When MgBeZn2Te4 in P3m1 is calculated with DFT (r2SCAN), the ΔH_f is -0.61 eV/atom. We ran DFT (r2SCAN) on Ga7AlN4P4 in P3m1 and found that its ΔH_f is -0.35 eV/atom.